According to r²SCAN+rVV10, C14H15NO7 (space group No. 4) has a VB1–VB2 splitting of 0.00 eV.
At the r²SCAN level, hardystonite (Ca2ZnSi2O7) shows a VB1–VB2 splitting of 0.00 eV.